| Compound | Space group | System | Method | Remark | Result |
|---|---|---|---|---|---|
| RuO(CH2CHCHCH2)(a) → RuO(a) + CH2CHCHCH2(a) on the ruthenium (0001) surface | - | - | rev-vdW-DF2 | this method missed its lab check | intrinsic activation energy of the surface step, from the adsorbed reactant 0.64 eV |
| amorphous InGaZnO4 (cooled at 3 K/ps) | - | In atom (neighbours O at 2.08, 2.11, 2.21, 2.22, 2.26 and 2.58 Å; nearest metal Ga at 3.06 Å; 4.84 Å from the defect) at an O vacancy (charge +1; the missing O was bonded to 1 In, 1 Ga and 1 Zn; nearest metals In at 1.8 Å, Ga at 2.2 Å, Zn at 2.2 Å, Zn at 2.8 Å and Ga at 3.0 Å) | HSE06 on r2SCAN geometries | a learned potential made the glass; it may ionize in a larger cell; this form is never the stable one in HSE06 | l = 0 component of the spin population in the atom's PAW augmentation sphere 0.003 electrons; p-projected spin density integrated over the atomic PAW sphere 0.000 electrons; on-site d spin population (PAW sphere) 0.000 electrons |
| the Σ3 (11-1)/(-1-15)[1-10] asymmetric tilt grain boundary in fcc Au | - | - | r2SCAN | not checked against measurements; a lower structure may exist | ideal work of separation 1.63 J/m² |
| SiFI2* → SiFI* + I* on the Si-terminated NiSi2(111) surface | - | - | harmonic transition-state theory on RPBE//rev-vdW-DF2 | - | 200 °C forward rate constant, log10(k/s⁻¹) 4.8; 300 °C forward rate constant, log10(k/s⁻¹) 6.2; 400 °C forward rate constant, log10(k/s⁻¹) 7.1; log10 of the reverse rate constant in s⁻¹ at 300 °C, per site at unit coverages 5.2 |
| reaction MoH2Cp2* + H* → MoHCp2* + H2* on Si-terminated tetragonal MoSi2(112) | - | - | RPBE//rev-vdW-DF2 | - | ΔE‡ from the separately adsorbed reactants 1.01 eV |
| otherwise H-covered Si(001)-2×1, with one Ge atom just under the site | - | reaction SiHCl3(g) → SiHCl2* + Cl* (dissociative adsorption) at the two atoms of one dimer (bare Si and bare Si), 2.36 nm² cell | RPBE//r2SCAN+rVV10 | r2SCAN+rVV10 missed its lab check on barriers | surface reaction barrier from the adsorbed reactant, E_act 0.27 eV; relative energy of the transition state (zero = separated reactants) 0.44 eV; barrier for the reverse reaction 1.95 eV; overall activation energy, largest rise from any state to a later one 0.44 eV |
| hydroxylated m-HfO2(-111) (2.3 terminal OH and 2.3 μ-OH per nm²) | - | band of the bend of CH bonded to two C (mixed with the bend of NH bonded to C and Hf; C-C stretch of CH bonded to two C; the 3rd highest in wavenumber of 9 such; one mode per cell) at the reacting site after the step OH* + aniline → NHPh* + H2O, 1.3 nm² cell | r2SCAN+rVV10 | the product may have lower forms | contribution of the assigned motion to the band 55 % |
| 5-layer stack of WSe2 in AbA CaC AbA BaB AcA stacking | - | sites lettered from the bottom, anions in capitals | rev-vdW-DF2 with spin-orbit coupling | not checked against measurements | CB edge position (0.56 of the way from the zone centre to K) vs. top vacuum level -4.178 eV; projected weight of the lowest-energy conduction band state on layer 1 from the bottom 16 %; projected weight of the lowest-energy conduction band state on layer 2 from the bottom 45 %; projected weight of the lowest-energy conduction band state on layer 3 from the bottom 31 %; projected weight of the lowest-energy conduction band state on layer 4 from the bottom 8 %; projected weight of the lowest-energy conduction band state on layer 5 from the bottom 1 % |
| H at the coincidence interface of Al(111) with Al2-terminated α-Al2O3(0001) | - | one solute atom per 0.83 nm², matched at 3:1 surface cells, rotated by 30°, Al2O3 strained by 2.8% and 2.8% | r2SCAN | not checked against measurements; an idealized interface, with no sites tried inside the Al2O3; the interface's composition is only metastable | ΔE_seg for the lowest-energy segregation site, bulk Al interstitial reference (negative = attractive) -0.73 eV |
| CHCHO(a) → CHCO(a) + H(a) on the Cu(111) facet | - | - | harmonic transition-state theory on RPBE//rev-vdW-DF2 | - | 200 °C forward rate constant, log10(k/s⁻¹) 6.1; 300 °C forward rate constant, log10(k/s⁻¹) 7.5; 400 °C forward rate constant, log10(k/s⁻¹) 8.5; log10 of the reverse rate constant in s⁻¹ at 300 °C, per site at unit coverages 6.0 |
| gaseous Co(OSi(NH2)3)(CO)2 | - | - | PBE0-D3(BJ)//ωB97X-D3(BJ) | a ground state's spin is unsure | singlet energy relative to the triplet 13.1 kJ mol⁻¹ |
| alpha-SnO | - | Sn vacancy defect, charge -2, atom: Sn with 4 O at 2.12 to 2.33 Å, 3.5 Å from the defect | HSE06 ΔSCF on r2SCAN geometries | such values missed their lab check, which had only other elements | Sn 3d core-level shift (CLS) referenced to the ideal bulk crystal -0.64 eV |
| Li2Rh3B2 | Pbam | r2SCAN structure, axes c < a < b | HSE06 | - | average Fermi velocity 8.20 ×10⁵ m/s |
| GaN(0001) surface with 75% of the surface Ga sites terminated by OH and 25% by H2O | - | band of the O-H stretch of hydrogen-bonded OH2 bonded to Ga (the highest in wavenumber of 5 such; one mode per cell), 1.0 nm² cell | PBEsol | not checked against measurements; the slab has an unscreened polarization field | IR intensity per cell from the dynamic dipole normal to the surface 1.1 km/mol |
| clean (001) face of TiSi2 in the C54 structure | - | C atom (in C6H7; bonded to 3 C, and to Ti of the surface) of reacted Pt(MeCp)Me3 (split into C3H9Pt (on Si and Ti) and C6H7 (on Ti)), coverage 0.64 per nm² | r2SCAN ΔSCF on r2SCAN+rVV10 geometries | not checked against measurements; the thin slab distorts; the surface is metastable, as it has a lower form; other products may be lower | core-level C 1s binding-energy shift (relative to C bonded to 3 C and Pt in gaseous Pt(MeCp)Me3, after adding the adsorbate-free surface's work function) -2.09 eV; initial-state part of the C 1s shift (relative to C bonded to 3 C and Pt in gaseous Pt(MeCp)Me3, after adding the adsorbate-free surface's work function) -0.02 eV; final-state (screening) part of the C 1s shift (relative to C bonded to 3 C and Pt in gaseous Pt(MeCp)Me3, after adding the adsorbate-free surface's work function) -2.07 eV |
| hcp Zr (22-41)[1-100] symmetric tilt grain boundary | - | - | r2SCAN | r2SCAN puts another bulk phase lower; may depend on the cell's size; the boundary is a wide layer | largest interstitial void radius, measured to the nearest nucleus 2.47 angstrom |
| anosovite-type Ta3N5 | - | Ru interstitial | r2SCAN | the spin is unsure; a lower state may be missing | unpaired-electron count n_unp at a net charge of +6 0.0; unpaired-electron count n_unp at a net charge of +5 1; unpaired-electron count n_unp at a net charge of +4 0.0; unpaired-electron count n_unp at a net charge of +2 0.0; unpaired-electron count n_unp at a net charge of +1 1; unpaired-electron count n_unp at a net charge of 0 0.0 |
| orthorhombic Si2N2O | No. 36 | C on the N site next to an O vacancy defect, charge +2, spin 1/2, about C1 symmetry, nucleus: Si with 1 O at 1.62 Å, 2 N at 1.71 to 1.75 Å and 1 C at 1.80 Å, 1.8 Å from the atom with the most spin | PBEsol on HSE06 geometries | - | net spin within the atom's Voronoi cell 0.017 electrons |
| gas-phase dissociative ionization e⁻ + Rh(allyl)(CO)3 → Rh(CO)3 + allyl⁺ + 2 e⁻ | - | - | PBE0-D3(BJ)//ωB97X-D3(BJ) | not checked against measurements | E_th (thermochemical, 0 K) 10.39 eV |
| C dangling bond (backed by three Si, a C adatom over a second-layer C) near the interface of nitrided SiO2 on the polar faces of 4H-SiC | - | 0.5 Å into the amorphous SiO2 from interface 1, the Si face, (0001), of 4H-SiC against nitrided SiO2, total charge 0, reaction: C• + H2 → C-H + H | r2SCAN + harmonic transition-state theory | one path at one site in one model; only H's modes are counted; no tunnelling; the same calculation in HSE06 missed its lab check | H/D KIE for the forward step at 125 °C 3.5; H/D KIE for the forward step at 400 °C 2.6; ratio of reverse rate constants for H and D, k_r(H)/k_r(D), at 125 °C 2.4; ratio of reverse rate constants for H and D, k_r(H)/k_r(D), at 400 °C 1.9 |
| isolated slab of 6 cation layers cleaved from bulk α-Al2O3 (corundum, R-3c) along the (11-20) plane | - | indexed on a 4.8 × 4.8 × 13.0 Å cell, with 1 NH3 taken up on each face per 36 Å² cell | r2SCAN+rVV10 | not checked against measurements | surface energy γ (mean of both faces, relative to the crystal and free NH3 at 0 K) 1.58 J/m²; total energy referenced to the bulk alpha phase (corundum structure, R-3c) and isolated NH3 molecules (T = 0 K) 291.8 meV per cation; reaction energy per NH3 taken up by the bare film (negative if exothermic) -2.119 eV |
| the reaction 2 Al(CH3)3(g) + 1/2 [CoCl2]2(g) + H2(g) → Co(s) + 2 Al(CH3)2Cl(g) + 2 CH4(g) | - | - | optB88-vdW//rev-vdW-DF2 | this method missed its lab check, putting depositions too far uphill | reaction energy (electronic) -4.33 eV; free energy of reaction, ΔG_r, at 200 °C and a partial pressure of 1 bar for each gas -4.20 eV; free energy of reaction, ΔG_r, at 300 °C and a partial pressure of 1 bar for each gas -4.22 eV; free energy of reaction, ΔG_r, at 400 °C and a partial pressure of 1 bar for each gas -4.22 eV |
| initially bare Mo(100), after adsorbing 7.6 N per nm² | - | reaction NH3(g) → N(surface) + 3/2 H2(g), 0.79 nm² cell | RPBE//r2SCAN+rVV10 | r2SCAN+rVV10 missed its lab check; r2SCAN+rVV10's magnetism here may be an artefact | mean reaction energy between zero coverage and this coverage -0.82 eV |
| amorphous HfO2 on an amorphous Al2O3 substrate | - | O atom (bonded to 4 Hf at 2.11 to 2.53 Å; 4.5 Å from the defect's centre; 3.4 Å into the amorphous HfO2 from the interface) at an O vacancy (charge +2; 4.1 Å into the amorphous HfO2 from the interface) in a stack | HSE06 | one small model of the interface | ground-state intrinsic atomic orbital charge q_IAO of O -0.80 e |
| an isolated pair of neutral Rh and Te atoms | - | lowest electronic state found, relative to the separate atoms | scalar-relativistic ωB97M-V | not checked against measurements | interaction potential at an internuclear distance of 0.8 Å 650.7 eV; interaction potential at an internuclear distance of 0.9 Å 409.2 eV; interaction potential at an internuclear distance of 1 Å 263.6 eV; interaction potential at an internuclear distance of 1.1 Å 171.4 eV; interaction potential at an internuclear distance of 1.2 Å 110.0 eV; interaction potential at an internuclear distance of 1.3 Å 70.07 eV |
| Br transfer from Al(N(CH3)2)3Br* to the Al/Sc-terminated Al3Sc(111) surface to give Al(N(CH3)2)3* and Br* | - | - | RPBE//rev-vdW-DF2 | this method puts whole depositions too far uphill | reaction energy at infinite separation of the adsorbed species -0.44 eV |
| Si(100)-(2×1), with one H on each dimer atom | - | etch step (*Si)SiF3 + HF(g) + H2O(g) → *SiH + H2O(g) + SiF4(g) (HF breaking the last Si-Si back bond, with H2O as the proton's relay; once the site has reacted with 2 HF), 1.18 nm² cell | transition-state theory on HSE06-D3(BJ)//r2SCAN+rVV10 | r2SCAN+rVV10 missed its lab check on barriers | common logarithm of the elementary-step rate constant in s⁻¹ at 25 °C, referenced to the adsorbed state -12.6; common logarithm of the elementary-step rate constant in s⁻¹ at 250 °C, referenced to the adsorbed state -2.9; common logarithm of the elementary-step rate constant in s⁻¹ at 600 °C, referenced to the adsorbed state 2.2 |
| gaseous Ni(EtCp)H | - | name: (ethylcyclopentadienyl)hydridonickel | PBE0-D3(BJ)//ωB97X-D3(BJ) | the singlet is spin-contaminated, so the true gap is probably about twice this | ΔE(triplet → singlet) excluding zero-point energy 0.40 eV |
| the reaction CH3* → CH2* + H* on Rh(211) | - | - | optB88-vdW//rev-vdW-DF2 | not checked against measurements | reaction energy at infinite separation of the adsorbed species -0.07 eV |
| Si-Si bond breaking by aqueous HF in the presence of acetic acid for silicon modeled as a Si(OH)3-SiH3 cluster | - | 3 further explicit waters, etchant at 1 mol/L, its parts already together, associative path | r2SCAN-D4/SMD//B3LYP-D4 | this method missed its lab check | Δ‡G at 25 °C (greatest increase from the reactants or any preceding local minimum) 67.2 kJ mol⁻¹; log10 k (Eyring, per bond, k in s⁻¹, 25 °C, 1 M preassociated etchant) 1.0 |
| GaN (space group P63mc) doped with 1.2×10²¹ cm⁻³ Mg (2.78% of the Ga sublattice) | - | periodic array of neutral dopants, at the undoped r2SCAN lattice, no spin-orbit coupling | HSE06 on r2SCAN geometries | not checked against measurements | Fermi energy below the valence band edge for jellium doping of the pure host to the same hole density 0.182 eV |
| polar orthorhombic (Pca21) ZrO2 with In on 12.5% of the cation sites and Ta on 12.5% of the cation sites | - | stress-free, one quasi-random Zr24In4Ta4O64 cell, lowest unconstrained path found for polarization reversal in 32 formula units | PBEsol | not checked against measurements | ferroelectric switching barrier 36.2 meV per formula unit |